DFT results

Q: What does optB88-vdW give for a (100)-oriented film of AuCu2In4 (thickness ≈ 11 Å, indices referred to the ordered cell, Ag substituted for the outermost In) (remark: doubtful)?
A: The near-Fermi-level density of states (DOS, window half-width ≈ 0.2 eV) is 0.439 states/eV per atom.

Q: What does DFT-PBEsol give for orthorhombic AuAg3 (No. 63)?
A: The near-Fermi-level density of states (DOS, window half-width ≈ 0.2 eV) is 0.308 states/eV per atom.